Computed values

With ωB97M-V/SMD//B3LYP-D4 with no outer waters, we obtain for the [SbOF3(OH)2]²⁻ dianion in the aqueous phase (octahedral structure, 2S + 1 = 1) a Sb charge in Knizia's intrinsic atomic orbital scheme of 2.44 e, a mean partial charge per fluorine ligand in the intrinsic atomic orbital basis of -0.68 e, an IAO charge on the oxo ligand of -1.24 e, an average IAO charge per hydroxide ligand of -0.57 e and a maximum hydrogen IAO charge of 0.393 e.